DFT results

Formula & Case & Functional & Remark & Initial-state indium 1s core-electron binding energy minus its mean value in the film without defects [eV] & Initial-state ΔBE(In 1s) vs. the same atom without the defect [eV] \\
\hline
a-InGaZnO$_4$ (low density, 4.75 g/cc) & In atom (bonded to 5 O and 1 H; to 6 O without the defect; 2.03 Å from the defect) at an O vacancy holding one H (charge +1; as H on metal; the missing O was bonded to 3 In; nearest metals In at 2.0 Å, In at 2.2 Å, In at 2.3 Å, Ga at 3.2 Å and Zn at 3.6 Å) & r2SCAN & not checked against measurements; a learned potential made the glass; without the cell's charged background, about 0.2 eV higher per unit of positive charge; with the core hole its sign may differ & 0.02 & 0.60 \\